We ran MACE-MPA-0+D3(BJ) (machine-learned potential) on In<sub>3</sub>GaAlSb<sub>5</sub> (space group Imm2) (remark: without LO-TO splitting) and found that its ω<sub>max</sub>(Γ) is 294 cm⁻¹.

When Sc<sub>2</sub>CF<sub>2</sub> (space group P-3m1) is calculated with r2SCAN+rVV10 (remark: doubtful: it includes the strain energy of another functional's geometry), the ΔH<sub>f</sub> is -2.75 eV/atom.